Calculated properties

The reaction O-H* + SnCl4 → O-SnCl3* + HCl on methylated amorphous SiO2 (a model of SiOCH), with 2.8 Si-CH3 and 1.4 OH per nm² (1.45 nm² cell, gas at 10 Pa) was studied in transition-state theory on ωB97M-V//r2SCAN+rVV10 (remark: r2SCAN+rVV10 missed its lab check on sticking probabilities; one patch of a glass that a learned potential made; the slab may have a lower form), where its Arrhenius activation energy of the reaction from the adsorbed state (250 °C) equals 0.82 eV, its log10 of the rate constant of the reaction from the adsorbed state in s⁻¹ (250 °C) equals 4.6, its log10 of the reverse rate constant in s⁻¹ (250 °C) equals 8.0 and its log10 of the reaction probability per collision (250 °C) equals -7.4.